First-principles data

Crystal, Space group, System, Theory, Remark, Electron affinity (EA) [eV], experimental value
Ga2SSeTe, Cm, "(010) surface, 5.8 Å film", MS1, -, 3.94, -
TlRb2Br3, "Immm, orthorhombic", "(001) surface plane, t_film = 21.5 Å", r2SCAN+rVV10, -, 1.14, -
Al2GaAs3, "Pmn21, orthorhombic", "(010) surface plane, t_film = 12.1 Å", mTASK, -, 3.51, -
SnK2Br4, "C2/m, monoclinic", "(100) surface plane, t_film = 12.4 Å", N12, -, 3.28, -
PtSn2HfSe8, -, 2D sheet, r2SCAN+D3(BJ)-ATM, -, 4.89, -
ZrP2O6F2, "P-3m1, trigonal", "2D sheet, 2-layer", r2SCAN+D3(BJ)-ATM, -, 3.45, -
CoAs2O6, P-31m, "(11-20) surface, 9.6 Å film", HSE06, not the ground state, 4.83, -
BaHAt, P4/nmm, "(100) surface, 9.4 Å film", HSE06, -, 1.44, -
Cu2SiTe3, "Cc, monoclinic", "(010) surface plane, t_film = 12.5 Å", HSE06, -, 4.95, -
AlAgO2, -, "(100)-oriented film, t ≈ 11 Å, outermost Ag atoms replaced with Cu", HSE12+SOC, -, 3.84, -
ordered Sn0.5Ge0.5Te, "Cm, monoclinic", "(010) surface plane, t_film = 6.4 Å", PBEsol, -, 4.28, -
ordered In0.8Ga0.2As, "I-4, tetragonal", "(100) surface plane, t_film = 19.0 Å", r2SCAN, -, 3.82, -
Ag2SeO4, "Fddd, orthorhombic", "(001) surface plane, t_film = 9.4 Å", HISS, -, 4.57, -
ZnBeTe2, "P3m1, trigonal", "(11-20) surface plane, t_film = 6.2 Å", PBEsol, -, 3.86, -
VLuO4, "P2/c, monoclinic", "(001) surface plane, t_film = 7.6 Å", HISS, -, 4.47, -
ZnCu2SiS3Se, "Cm, monoclinic", "(010) surface plane, t_film = 11.1 Å", r2SCAN, -, 3.82, -
Tl2HSBr, -, "(100)-oriented film, approximately 12 Å thick, indexed in the unit cell of the ordered structure", PBEsol, -, 3.03, -
WSb2S, C2/m, "(110) surface, 12.5 Å film", r2SCAN+SOC, -, 4.58, -
Bi2AcLi2Rb, "P-3m1, trigonal", "(11-20) surface plane, t_film = 9.8 Å", BEEF-vdW, -, 3.02, -
alpha-PbO2-type SnO2, Pbcn, "(110) surface, 7.3 Å film", r2SCAN+D3(BJ)-ATM, -, 5.57, SnO2 (P42/mnm): electron affinity 4.8 eV
BiCaLi, "Pnma, orthorhombic", "(010) surface plane, t_film = 11.7 Å", PBEsol, -, 2.91, -
NbBiO4, "C2/c, monoclinic", "(010) surface plane, t_film = 11.2 Å", HSE06, -, 4.26, -
CdAg2GeS4, "I-42m, tetragonal", "(100) surface plane, t_film = 13.9 Å", PBEsol, -, 5.32, -
LiRbSe, "P4/nmm, tetragonal", "(100) surface plane, t_film = 16.0 Å", PBEsol, -, 1.86, -
CaSrSi, "F-43m, cubic", "(110) surface plane, t_film = 7.8 Å", MS-PBEl, -, 2.75, -
Ca2PF, "Pmmn, orthorhombic", "(010) surface plane, t_film = 8.5 Å", WC, -, 1.73, -
Li2SeI6, "R-3, rhombohedral", "2D sheet, 3-layer", HSE06+D3, -, 4.40, -
CdBaOS, "P63mc, hexagonal", "(11-20) surface plane, t_film = 6.3 Å", HSE06, -, 2.18, -
CdMg2N2, "I4/mmm, tetragonal", "(110) surface plane, t_film = 8.8 Å", vdW-DF3-opt1, -, 3.99, -
BeTl2GeTe4, I-42m, "(001) surface, 13.1 Å film", r2SCAN, -, 4.50, -
Bi2AgS3Cl, "P21/m, monoclinic", "(010) surface plane, t_film = 4.0 Å", LDA, -, 4.07, -
SiS2, -, "(010)-oriented film, t ≈ 12 Å, outermost S atoms replaced with Te", HISS, -, 3.75, -